Computed values

vdW-DF3-opt2 predicts that GaCsH4(1 0 0) (Pnma, #62) (14.8 Å film) (remark: doubtful: it includes the strain energy of another functional's geometry) has a surface energy σ of 0.2 J/m^2. optB88-vdW predicts that the point defect Rb_i^× in CrRb2F6 (Fm-3m, #225) (36-atom cell) has a D(E) averaged from about 0.4 eV below to about 0.4 eV above E_F of 0.437 states/eV per atom, a DOS spin polarization near E_F of 100 %, a total spin moment per cell of 9 μ_B and a largest on-site spin moment of 2.157 μ_B. r2SCAN+D3(BJ) predicts that PdYBC(1 0 0) (P4/nmm, #129) (5.6 Å film) has a vacuum work function of 3.8 eV. TM gives HfBa2OS3(0 1 0) (Immm, #71) (12.4 Å film) a calculated lowest direct bandgap of 1.449 eV. DFT-PBEsol predicts that the point defect Ag_Ru in PtRu3 (P63/mmc, #194) (1 in 18) has a D(E) averaged from about 0.4 eV below to about 0.4 eV above E_F of 1.088 states/eV per atom. DFT-r2SCAN predicts that the point defect As_i^× in AuAsTe (P-1, #2) (30-atom cell, from the pure elements) (remark: doubtful: it includes the strain energy of another functional's geometry) has a formation energy E_f of 1.3 eV. N12 gives the point defect Cu_Ga in GaRh3CaGe (P-6m2, #187) (1 in 6) a D(E) averaged from about 0.4 eV below to about 0.4 eV above E_F of 0.534 states/eV per atom. DFT-HSE06 gives Al2GaIn4N7 (Cm, #8) a cell parameter a of 14.64 Å, a unit cell dimension b of 3.335 Å and a c-axis lattice parameter of 8.218 Å. DFT-HSE06 gives SnIn2Rh2(1 0 0) (P4/mbm, #127) (3.5 Å film) (remark: doubtful) a vacuum work function of 4.1 eV. DFT-PBEsol predicts that the point defect Li_Pt (next to 11 Pt and 1 Ti) in Pt8Ti (I4/mmm, #139) (6.25% Li) has a D(E) averaged from about 0.4 eV below to about 0.4 eV above E_F of 0.731 states/eV per atom. MACE-MPA-0 (machine-learned potential) predicts that the (110) surface of In2SbSe (P4/mmm) (5.9 Å film) has a surface energy σ of 0.2 J/m^2. DFT-r2SCAN predicts that NaHCl2 (Pnnm, #58) has an orientationally averaged effective hole mass (harmonic average) of 1.407 m0. DFT-PBEsol predicts that AgCuZnGeTe4 (I-4) has a D(E) averaged from about 0.4 eV below to about 0.4 eV above E_F of 0.195 states/eV per atom. DFT-PBEsol predicts that Zn4MgSeS4 (Cm, #8) has a calculated E_gap of 1.6 eV. DFT-r2SCAN gives Ga3Pd2Gd (P6/mmm, #191) a D(E) averaged from about 0.4 eV below to about 0.4 eV above E_F of 0.370 states/eV per atom, a DOS spin polarization near E_F of -7.00 %, an arithmetic mean of the Voigt and Reuss shear moduli of 58.53 GPa, a Hill Young's modulus E_H of 151.3 GPa, an elastic modulus C11 of 188.2 GPa and an elastic modulus C12 of 76.57 GPa. DFT-r2SCAN gives Rh2ScSi (I4/mmm, #139) a ΔH_f of -1.0 eV per atom. rev-vdW-DF2 gives copper tungsten selenide (P-42m, #111) a cell volume per atom of 24 Å3/atom. PET-OMat-S (machine-learned potential) gives a neutral Al-on-Y antisite (next to 6 O) in YAlCO (R-3m) (32-atom cell, from the pure elements) a formation energy E_f of 2.5 eV. AM05 gives Si2S3O (C2) (remark: doubtful: it includes the strain energy of another functional's geometry) a formation energy referenced to the I-42d phases of SiS2 and SiO2 of 67.12 meV atom⁻¹. OFR2 predicts that PtPdTe3S (P3m1) has a calculated E_gap of 0.0 eV. HISS gives a neutral Cu-on-Al antisite (next to 4 Al and 8 Cu) in Cu7GaAl4 (P-1) (24-atom cell) a D(E) averaged from about 0.4 eV below to about 0.4 eV above E_F of 0.180 states/eV per atom. DFT-HSE06 predicts that SnGaMg4(1 0 1) (P4/mmm, #123) (7.6 Å film) has a D(E) averaged from about 0.2 eV below to about 0.2 eV above E_F of 0.481 states/eV per atom. MACE-MPA-0 (machine-learned potential) gives Mg6Si2SO (C2/m) an elastic Debye temperature θ_D of 295.2 K. HISS gives the (100) surface of Y5SnSe4 (I4/m) (4.6 Å film) (remark: doubtful) a D(E) averaged from about 0.2 eV below to about 0.2 eV above E_F of 0.289 states/eV per atom. DFT-r2SCAN predicts that SrBaGe3(0 0 1) (Cmcm, #63) (8.4 Å film) has a D(E) averaged from about 0.2 eV below to about 0.2 eV above E_F of 0.381 states/eV per atom. DFT-r2SCAN gives NbBa2O4(0 0 1) (I4/mmm, #139) (6.6 Å film) a calculated E_gap of 0.0 eV. DFT-PBEsol predicts that the (010) surface of B4PAs2Sb (Cm) (8.5 Å film) has an E_vac − E_VBM of 5.2 eV. DFT-PBEsol gives the point defect Zn_Ge (site 3 of 3) in Sr4SiGe3 (Pmm2, #25) (1 in 12) a D(E) averaged from about 0.4 eV below to about 0.4 eV above E_F of 0.424 states/eV per atom. DFT-HSE06 gives Pb2GeBr6 (P-31m, #162) a m_e* of 0.39 m0. DFT-r2SCAN predicts that RhBa2(11-20) (P-3m1, #164) (11.1 Å film) has a vacuum work function of 2.2 eV. AM05 gives CuPdHf(1 1 0) (I4mm, #107) (9.5 Å film) a D(E) averaged from about 0.2 eV below to about 0.2 eV above E_F of 0.500 states/eV per atom. DFT-r2SCAN predicts that Al3P2Sb(0 1 0) (Imm2, #44) (12.1 Å film) has a surface energy σ of 1.0 J/m^2.